DFT results

| Crystal | Symmetry | System | Method | Remark | ²⁷Al isotropic hyperfine coupling constant [MHz] | Axial part b of the aluminum-27 hyperfine interaction (A∥ = A_iso + 2b) [MHz] |
|---|---|---|---|---|---|---|
| α-aluminum oxide | R3̄c, no. 167 | substitutional Y impurity at the Al site next to a native O interstitial, charge +1, spin 1/2, about C1 symmetry, nucleus: Al with 6 O at 1.79 to 2.09 Å, 2.71 Å from the atom with the most spin | DD-PBE0 on HSE06 geometries | the isotropic part lacks core polarization | 0.87 | 1.40 |
| w-aluminum nitride | - | substitutional Na impurity at the Al site, charge +2, spin 1, about C3v symmetry, nucleus: Al with 4 N at 1.86 to 1.89 Å, 1.89 Å from the atom with the most spin, mean of 6 alike | DD-PBE0 on HSE06 geometries | the ground state is unsure; may be spin-contaminated; the isotropic part lacks core polarization | -14.4 | 0.60 |